Within PET-OMAD-S (machine-learned potential), In4Sn4SbAs3 (P-43m) (remark: without LO-TO splitting) is found to have a top zone-centre optical mode of 129 1/cm. Within HSE12, ZnSc2O (R-3m, No. 166) (remark: without LO-TO splitting) is found to have a top zone-centre optical mode of 394 1/cm. Within rigid-ion Morse (force field), TiSiO4 (Cmmm) (remark: without LO-TO splitting) is found to have a top zone-centre optical mode of 953 1/cm. Within optB88-vdW, hcp elemental tantalum (remark: without LO-TO splitting) is found to have a top zone-centre optical mode of 184 1/cm. Within MACE-MPA-0 (machine-learned potential), Sr2MgGa2As4 (C2/m, No. 12) (remark: without LO-TO splitting) is found to have a top zone-centre optical mode of 226 1/cm. Within Stillinger-Weber (force field), Cd3Zn4S3Te4 (R3m, No. 160) (remark: without LO-TO splitting) is found to have a top zone-centre optical mode of 425 1/cm. HfPtAu7 (Imm2, No. 44) was studied in SevenNet-0 (machine-learned potential) (remark: without LO-TO splitting), where its top zone-centre optical mode equals 130 1/cm. Within GGA-PBEsol, Sr2BiTaO6 (Fm-3m, No. 225) (remark: without LO-TO splitting) is found to have a top zone-centre optical mode of 835 1/cm. Within PET-OMat-S (machine-learned potential), SmCoGa (P4/nmm, No. 129) (remark: without LO-TO splitting) is found to have a top zone-centre optical mode of 228 1/cm. Zn6S5Te (R3, No. 146) was studied in PET-OMat-S (machine-learned potential) (remark: without LO-TO splitting), where its top zone-centre optical mode equals 307 1/cm. Within PET-OMAD-S (machine-learned potential), B6Sb (R-3m, No. 166) (remark: without LO-TO splitting) is found to have a top zone-centre optical mode of 962 1/cm. Within SevenNet-0 (machine-learned potential), Zr4AgIn3 (P4/mmm, No. 123) (remark: without LO-TO splitting) is found to have a top zone-centre optical mode of 163 1/cm. Ba3Mg2Cu2Sb4 (P-3m1) was studied in vdW-DF3-opt2 (remark: without LO-TO splitting), where its top zone-centre optical mode equals 248 1/cm. Within PET-OMAD-S (machine-learned potential), ZnSc2SnN4 (Pm, No. 6) (remark: without LO-TO splitting) is found to have a top zone-centre optical mode of 657 1/cm. Within PET-OMat-S (machine-learned potential), TiTa2Mo (P4/mmm, No. 123) (remark: without LO-TO splitting) is found to have a top zone-centre optical mode of 232 1/cm. Within SevenNet-l3i5 (machine-learned potential), MgHfNi4 (F-43m, No. 216) (remark: without LO-TO splitting) is found to have a top zone-centre optical mode of 326 1/cm.